Computed values

Interstitial Pt in α-Al2O3 (R-3c, no. 167) (net spin moment: 1 μB for charge +3, 0 μB for charge +2) was studied in r2SCAN + one-dimensional multiphonon theory with HSE06 coupling (remark: the same atoms are lower as another defect; a lower electronic state was found; other routes probably dominate; the repulsion is overstated; such values missed their lab check badly, and real capture can be far faster), where its direct non-radiative multiphonon capture cross-section for holes at room temperature, defect initially in charge state +2 equals 1.1e-24 cm².
Ru on Zn's site in wurtzite ZnO (P63mc) (net spin 5 μB at charge +1 and 4 μB at charge 0) was studied in r2SCAN + one-dimensional multiphonon theory with HSE06 coupling (remark: one charge would lose its carrier to a band; the carrier changes its orbital on the way; such values missed their lab check badly, and real capture can be far faster), where its direct non-radiative multiphonon capture cross-section for holes at room temperature, defect initially in charge state 0 equals 2.1e-18 cm².
Within HSE06 + one-dimensional multiphonon theory, a F substitutional on O in wurtzite BeO (P63mc, no. 186) (net magnetization 1 μB (q = -2), 0 μB (q = -3), metastable geometry for q = -2) (remark: it has rearranged away from the named sites; one charge is never the lowest (negative U); one vibration describes it poorly; the repulsion is overstated; depends on where the coupling is taken; such values missed their lab check badly, and real capture can be far faster) is found to have a direct nonradiative multiphonon electron capture cross section at room temperature, initial charge state -2 of 8e-22 cm², a direct nonradiative multiphonon electron capture cross section at T = 150 K, initial charge state -2 of 3.1e-24 cm², a direct nonradiative multiphonon electron capture cross section at T = 450 K, initial charge state -2 of 1.4e-20 cm², a nonradiative electron capture coefficient at room temperature, direct multiphonon emission, for a center initially in charge state -2 of 1.2e-14 cm³/s and an E_a of the electron capture cross section around 300 K, defect initially in charge state -2 of 0.19 eV.
A defect pair of a P substitutional on C and a C interstitial in 4H-SiC (C site with quasi-cubic stacking, spin magnetic moments of 1 μB in the +2 charge state and 0 μB in the +1 charge state, with the +1 state in a metastable atomic configuration) was studied in HSE06 + one-dimensional multiphonon theory (remark: the pair isn't bound at some charges; such values missed their lab check badly, and real capture can be far faster), where its direct non-radiative multiphonon capture cross-section for holes at room temperature, defect initially in charge state +1 equals 4.7e-19 cm², its direct non-radiative multiphonon capture cross-section for holes at 150 K, defect initially in charge state +1 equals 5.1e-20 cm², its direct non-radiative multiphonon capture cross-section for holes at 450 K, defect initially in charge state +1 equals 1.6e-18 cm², its hole capture coefficient C_p at room temperature by direct multiphonon capture, initial charge state +1 equals 4.3e-12 cm³/s and its activation energy of the hole capture cross section near 300 K for charge state +1 equals 0.08 eV.
Within HISS + one-dimensional multiphonon theory with HSE06 coupling, a defect pair of substitutional Au and substitutional Ge in diamond cubic Si (Fd-3m, no. 227) (net spin moment: 2 μB for charge +1, 3 μB for charge 0) (remark: the spin is unsure; from an extrapolated curve; such values missed their lab check badly, and real capture can be far faster) is found to have a direct non-radiative multiphonon capture cross-section for holes at room temperature, defect initially in charge state 0 of 2.2e-15 cm².
Within DD-r2SCAN + one-dimensional multiphonon theory with HSE06 coupling, a defect pair of a missing Ga atom and interstitial H in β-Ga2O3 (Ga site with 4 O ligands, mean bond length 1.84 Å, net spin moment 1 μB when the charge is -1 and 0 μB when it is -2, metastable geometry at charge -2) (remark: such values missed their lab check badly, and real capture can be far faster) is found to have a direct nonradiative multiphonon electron capture cross section at room temperature, initial charge state -1 of 7.4e-20 cm².
Within HSE06 + one-dimensional multiphonon theory, interstitial Ni in monoclinic HfO2 (P21/c, no. 14) (net spin moment: 0 μB for charge +2, 1 μB for charge +1) (remark: a lower electronic state was found; the host also self-traps holes; such values missed their lab check badly, and real capture can be far faster) is found to have a direct non-radiative multiphonon capture cross-section for holes at room temperature, defect initially in charge state +1 of 9.3e-22 cm², a direct non-radiative multiphonon capture cross-section for holes at 150 K, defect initially in charge state +1 of 2.8e-23 cm², a direct non-radiative multiphonon capture cross-section for holes at 450 K, defect initially in charge state +1 of 1.1e-20 cm², a hole capture coefficient C_p at room temperature by direct multiphonon capture, initial charge state +1 of 6.1e-15 cm³/s and an activation energy of the hole capture cross section near 300 K for charge state +1 of 0.15 eV.
A defect pair of a Mg substitutional on Ga and a missing Ga atom in alpha-GaN (net spin moment: 1 μB for charge +1, 0 μB for charge 0) was studied in HSE06 + one-dimensional multiphonon theory (remark: other routes probably dominate; depends on where the coupling is taken; such values missed their lab check badly, and real capture can be far faster), where its direct nonradiative multiphonon electron capture cross section at room temperature, initial charge state +1 equals 1.1e-24 cm², its direct nonradiative multiphonon electron capture cross section at T = 450 K, initial charge state +1 equals 8.9e-24 cm² and its nonradiative electron capture coefficient at room temperature, direct multiphonon emission, for a center initially in charge state +1 equals 2.7e-17 cm³/s.
A defect pair of a Ge substitutional on Al and a missing N atom in wurtzite AlN (net magnetization 1 μB (q = -1), 0 μB (q = -2), metastable geometry for q = -1) was studied in r2SCAN + one-dimensional multiphonon theory with HSE06 coupling (remark: one charge is never the lowest (negative U); other routes probably dominate; depends on where the coupling is taken; such values missed their lab check badly, and real capture can be far faster), where its direct nonradiative multiphonon electron capture cross section at room temperature, initial charge state -1 equals 5.8e-20 cm².
A Sn substitutional on Mg in MgO (Fm-3m, no. 225) (net spin moment: 1 μB for charge +1, 0 μB for charge 0) was studied in DD-r2SCAN + one-dimensional multiphonon theory with HSE06 coupling (remark: one charge is never the lowest (negative U); from an extrapolated curve; such values missed their lab check badly, and real capture can be far faster), where its direct nonradiative multiphonon electron capture cross section at room temperature, initial charge state +1 equals 8.8e-16 cm².
Mn on Hf's site in HfSiO4 (I41/amd) (net spin 5 μB at charge +2 and 4 μB at charge +1) was studied in HSE06 + one-dimensional multiphonon theory (remark: the spin is unsure; one vibration describes it poorly; such values missed their lab check badly, and real capture can be far faster), where its direct non-radiative multiphonon capture cross-section for holes at room temperature, defect initially in charge state +1 equals 1.7e-23 cm², its direct non-radiative multiphonon capture cross-section for holes at 450 K, defect initially in charge state +1 equals 1.2e-21 cm², its hole capture coefficient C_p at room temperature by direct multiphonon capture, initial charge state +1 equals 1e-16 cm³/s and its activation energy of the hole capture cross section near 300 K for charge state +1 equals 0.31 eV.
A defect pair of a C substitutional on N and a missing N atom in β-Si3N4 (on N bonded to 3 Si at 1.74 Å on average and N bonded to 3 Si at 1.74 Å on average, magnetization 0 μB per cell at charge -2 and 1 μB per cell at charge -3) was studied in HISS + one-dimensional multiphonon theory with HSE06 coupling (remark: the pair isn't bound at some charges; the repulsion is overstated; depends on where the coupling is taken; such values missed their lab check badly, and real capture can be far faster), where its direct nonradiative multiphonon electron capture cross section at room temperature, initial charge state -2 equals 2.1e-23 cm².
Within HSE06 + one-dimensional multiphonon theory, a Co substitutional on Ti in tetragonal SrTiO3 (I4/mcm, no. 140) (net magnetization 1 μB (q = 0), 2 μB (q = -1), metastable geometry for q = -1) (remark: the spin is unsure; a lower electronic state was found; depends on the cell's size; may include a distortion of the host itself; other routes probably dominate; such values missed their lab check badly, and real capture can be far faster) is found to have a direct non-radiative multiphonon capture cross-section for holes at room temperature, defect initially in charge state -1 of 2.6e-15 cm², a direct non-radiative multiphonon capture cross-section for holes at 150 K, defect initially in charge state -1 of 4.4e-15 cm², a direct non-radiative multiphonon capture cross-section for holes at 450 K, defect initially in charge state -1 of 1.9e-15 cm², a hole capture coefficient C_p at room temperature by direct multiphonon capture, initial charge state -1 of 1.7e-08 cm³/s and an activation energy of the hole capture cross section near 300 K for charge state -1 of -0.02 eV.
Within HISS + one-dimensional multiphonon theory with HSE06 coupling, a Ge substitutional on Ti in anatase TiO2 (I41/amd, no. 141) (net spin moment: 1 μB for charge +1, 0 μB for charge 0) (remark: other routes probably dominate; such values missed their lab check badly, and real capture can be far faster) is found to have a direct nonradiative multiphonon electron capture cross section at room temperature, initial charge state +1 of 7e-21 cm².
An Au substitutional on Zn in zinc-blende ZnS (net spin moment: 2 μB for charge +1, 1 μB for charge 0) was studied in DD-r2SCAN + one-dimensional multiphonon theory with HSE06 coupling (remark: from an extrapolated curve; such values missed their lab check badly, and real capture can be far faster), where its direct non-radiative multiphonon capture cross-section for holes at room temperature, defect initially in charge state 0 equals 1.8e-14 cm².
Ag on Ga's site in zinc-blende GaAs (F-43m) (net spin 1 μB at charge -1 and 0 μB at charge -2) was studied in DD-r2SCAN + one-dimensional multiphonon theory with HSE06 coupling (remark: from an extrapolated curve; other routes probably dominate; such values missed their lab check badly, and real capture can be far faster), where its direct non-radiative multiphonon capture cross-section for holes at room temperature, defect initially in charge state -2 equals 6.9e-22 cm².